Simulation summary

Formula, Symmetry, Functional, Elastic constant C44 [GPa]
trigonal In₃P₂As, No. 156, DFT (PBEsol), 26.49